- zinc-blende GaAs in F-43m, Sn on Ga's site next to a vacancy of Ga, charge -1, spin 1/2, about C1 symmetry, nucleus: As with 4 Ga at 2.45 to 2.48 Å, 4.09 Å from the atom with the most spin: HSE06 (remark: probably depends on the cell's size; sensitive to the k-mesh; the isotropic part lacks core polarization; in a test radical the isotropic part was over 25% off the all-electron value) ⁷⁵As principal hyperfine coupling constant of smallest magnitude -0.12 MHz, principal HFCC A(⁷⁵As), intermediate in magnitude -0.98 MHz, principal HFCC A(⁷⁵As), greatest in magnitude 54.4 MHz